amorphous Hf66Al34 oxide by r2SCAN+rVV10 (remark: a learned potential made the glass) → material density 7.75 g/cm^3